{"compound": "CsRb3OBr2", "space_group": "Immm, orthorhombic", "method": "DFT-r2SCAN", "remark": "doubtful: the cell and its end members may not have kept one structure", "formation energy referenced to the I4/mmm phases of Rb4OBr2 and Cs4OBr2 [meV per atom]": 22.48}